Computed values

HSE06 ΔSCF on r2SCAN+rVV10 geometries gives a C atom (in C11H13Hf; bonded to H, 2 C and Hf; one of 10 alike) of reacted HfCp2Me2 (split into C11H13ClHf (with Cl from the slab, with no bond to the surface) and CH3 (on Si)) on Si(100)-(2×1), with one Cl on each dimer atom (coverage 0.85 per nm²) (remark: not checked against measurements; other products may be lower) a core-level C 1s binding-energy shift (relative to C bonded to H, 2 C and Hf in gaseous HfCp2Me2) of -0.43 eV.
PBEsol ΔSCF on r2SCAN+rVV10 geometries gives a C atom (in C2H6N; bonded to 3 H and N; one of 2 alike) of reacted Sn(NMe2)4 (split into C6H18N3Sn (on Co and Si) and C2H6N (on Si)) on clean Si-Co-Si trilayer-terminated CoSi2(111) (adsorbed at an areal density of 0.91/nm²) (remark: not checked against measurements; other products may be lower) a C 1s BE shift vs. C bonded to 3 H and N in Sn(NMe2)4(g) (WF of adsorbate-free surface added) of -0.46 eV.
r2SCAN ΔSCF on r2SCAN+rVV10 geometries predicts that a C atom (in C5HF6O2; bonded to 3 F and C; one of 2 alike) of reacted hexafluoroacetylacetone (enol) (split into C5HF6O2 (on Mo) and H (on O)) on Mo(110) surface with a 1/2 ML (2×1) oxygen overlayer in threefold sites (adsorbed at an areal density of 0.89/nm²) (remark: not checked against measurements; other products may be lower) has a core-level C 1s binding-energy shift (relative to C bonded to 3 F and C in gaseous Hhfac, 1.32, 1.34, 1.35 and 1.54 Å from its heavy neighbours, after adding the adsorbate-free surface's work function) of -2.47 eV, an initial-state part of the C 1s shift (relative to C bonded to 3 F and C in gaseous Hhfac, 1.32, 1.34, 1.35 and 1.54 Å from its heavy neighbours, after adding the adsorbate-free surface's work function) of 0.01 eV and a final-state (screening) part of the C 1s shift (relative to C bonded to 3 F and C in gaseous Hhfac, 1.32, 1.34, 1.35 and 1.54 Å from its heavy neighbours, after adding the adsorbate-free surface's work function) of -2.48 eV.
PBEsol ΔSCF on r2SCAN+rVV10 geometries gives a C atom (in a molecule with no bond to the surface; bonded to H, C and N; one of 2 alike) of intact adsorbed imidazole on α-cristobalite SiO2(101) surface with 4.9 single silanol groups per nm² (adsorbed at an areal density of 0.61/nm²) (remark: not checked against measurements) a core-level C 1s binding-energy shift (relative to C bonded to H, C and N in gaseous imidazole, 1.37 and 1.37 Å from its heavy neighbours) of -0.10 eV.
HSE06 ΔSCF on r2SCAN+rVV10 geometries predicts that a C atom (in C7H9Ru; bonded to 3 H and C) of the adsorbed product of the step N-H* + Ru(EtCp)2 → N-Ru(EtCp)* + EtCpH on β-Si3N4(0001) surface with 6.0 NH2 and 6.0 NH groups per nm² (adsorbed at an areal density of 0.67/nm²) (remark: not checked against measurements; the product may have lower forms) has a core-level C 1s binding-energy shift (relative to C bonded to 3 H and C in gaseous Ru(EtCp)2) of -1.22 eV.
HSE06 ΔSCF on r2SCAN+rVV10 geometries gives a C atom (in C8H25N4Sn; bonded to 3 H and N; one of 8 alike) of reacted Sn(NMe2)4 (turned into C8H25N4Sn (with H from the slab, on Hf and O)) on HfO2 (amorphous, 6.7 surface OH per nm²) (adsorbed at an areal density of 0.84/nm²) (remark: not checked against measurements; one small patch, and a learned potential made the glass; other products may be lower) a carbon 1s binding energy minus that of carbon bonded to 3 hydrogen atoms and one nitrogen atom in gaseous Sn(NMe2)4 of -0.51 eV.
r2SCAN ΔSCF on r2SCAN+rVV10 geometries predicts that a C atom (in C6H18N3Sn; bonded to 3 H and N; one of 6 alike) of reacted Sn(NMe2)4 (split into C6H18N3Sn (on Ru) and C2H6N (on Ru)) on clean Ru(0001) (adsorbed at an areal density of 0.99/nm²) (remark: not checked against measurements; other products may be lower) has a C 1s BE shift vs. C bonded to 3 H and N in Sn(NMe2)4(g) (WF of adsorbate-free surface added) of -0.59 eV, an initial-state contribution to the C 1s core-level shift relative to C bonded to 3 H and N in gas-phase Sn(NMe2)4, after adding the work function of the adsorbate-free surface of 1.72 eV and a final-state (screening) part of the C 1s shift (relative to C bonded to 3 H and N in gaseous Sn(NMe2)4, after adding the adsorbate-free surface's work function) of -2.31 eV.
PBEsol ΔSCF on r2SCAN+rVV10 geometries gives a C atom (bonded to 3 H and Ga; C-Ga 1.95 Å; one of 2 alike) of intact adsorbed GaMe3 on clean Ir(111) (adsorbed at an areal density of 0.98/nm²) (remark: not checked against measurements; at best metastable, as a reacted form is lower) a C 1s core-level shift (CLS) referenced to C with 3 H and one Ga as bonded neighbors in the free TMGa molecule, corrected by adding the work function of the adsorbate-free surface of -0.54 eV.
RPBE ΔSCF on r2SCAN+rVV10 geometries gives a C atom (in C12H13Ru; bonded to 2 H and 2 C; one of 2 alike) of reacted (benzene)(1,3-cyclohexadiene)ruthenium (split into C12H13Ru (on Al and Ru) and H (on Ru)) on bare RuAl(110) (coverage 1.00 per nm²) (remark: not checked against measurements; other products may be lower; the hole is probably overscreened in this small cell; a charge-transfer final state, so the main line may lie higher) a core-level C 1s binding-energy shift (relative to C bonded to 2 H and 2 C in gaseous Ru(C6H6)(chd), after adding the adsorbate-free surface's work function) of 0.14 eV.
PBEsol ΔSCF on r2SCAN+rVV10 geometries predicts that a C atom (bonded to H, 2 C and Co; one of 5 alike) of intact adsorbed CoCp(CO)2 on clean (001)-oriented C54 TiSi2 surface (adsorbed at an areal density of 0.64/nm²) (remark: not checked against measurements; the thin slab distorts; the surface is metastable, as it has a lower form; at best metastable, as a reacted form is lower; a bond of the surface opens) has a core-level C 1s binding-energy shift (relative to C bonded to H, 2 C and Co in gaseous CoCp(CO)2, after adding the adsorbate-free surface's work function) of -2.36 eV.
HSE06 ΔSCF predicts that a C atom (bonded to 1 H at 1.09 Å and 3 Si at 1.86 to 1.88 Å; 0.8 Å into the 4H-SiC from the interface at the C face (000-1) of 4H-SiC) in a stack of 4H-SiC with SiO2 films on its polar faces (model 4) (remark: atoms' shifts narrowly missed their lab check; one small model of the interface) has a C 1s BE shift (reference: mean peak position inside the 4H-SiC) of 0.25 eV.
HSE06 ΔSCF on r2SCAN+rVV10 geometries predicts that a C atom (bonded to H, O and 2 C; C-O 1.43 Å, C-C 1.52 Å; one of 3 alike) of intact adsorbed Ti(OiPr)4 on (0001)-oriented α-Al2O3 with its surface hydroxylated to 15.3 bridging OH per nm² (adsorbed at an areal density of 0.73/nm²) (remark: not checked against measurements) has a core-level C 1s binding-energy shift (relative to C bonded to H, O and 2 C in gaseous Ti(OiPr)4) of -0.71 eV.
PBEsol ΔSCF on r2SCAN geometries gives a H interstitial complexed with an O interstitial (H_i–O_i) in 4H-SiC (4H polytype, charge -1, atom: C with 1 O at 1.41 Å and 3 Si at 1.85 to 1.86 Å, 1.4 Å from the defect) (remark: such values missed their lab check) a C 1s binding energy shift with respect to the corresponding site in the pristine bulk of 0.61 eV and a C 1s core-level binding energy shift relative to the average over C sites in the perfect crystal of 0.63 eV.
PBEsol ΔSCF on r2SCAN+rVV10 geometries gives a C atom (bonded to 2 H, C and Ru, and to 2 W of the surface) of intact adsorbed (2,4-dimethylpentadienyl)(ethylcyclopentadienyl)ruthenium on clean W(110) (adsorbed at an areal density of 0.88/nm²) (remark: not checked against measurements; partly dissociated, with a bond stretched by over 18%) a core-level C 1s binding-energy shift (relative to C bonded to 2 H, C and Ru in gaseous Ru(EtCp)(dmpd), after adding the adsorbate-free surface's work function) of 0.48 eV.
HSE06 ΔSCF on r2SCAN+rVV10 geometries gives a C atom (bonded to 3 H and N; one of 6 alike) of intact adsorbed In(NMe2)3 on bare a-InGaZnO4 surface (adsorbed at an areal density of 0.86/nm²) (remark: not checked against measurements; one small patch, and a learned potential made the glass) a core-level C 1s binding-energy shift (relative to C bonded to 3 H and N in gaseous In(NMe2)3) of 0.52 eV.
r2SCAN ΔSCF on r2SCAN+rVV10 geometries gives a C atom (in C4H10Ga; bonded to 3 H and C; one of 2 alike) of reacted GaEt3 (split into C4H10Ga (on Al and Ni) and C2H5 (on Al and Ni)) on bare NiAl(110) (coverage 1.08 per nm²) (remark: not checked against measurements; other products may be lower) a C 1s XPS chemical shift from C bound to 3 H and one C in gas-phase Ga(C2H5)3, with the work function of the surface before adsorption added of -0.97 eV, an initial-state part of the C 1s shift (relative to C bonded to 3 H and C in gaseous GaEt3, after adding the adsorbate-free surface's work function) of 0.85 eV and a final-state (screening) part of the C 1s shift (relative to C bonded to 3 H and C in gaseous GaEt3, after adding the adsorbate-free surface's work function) of -1.82 eV.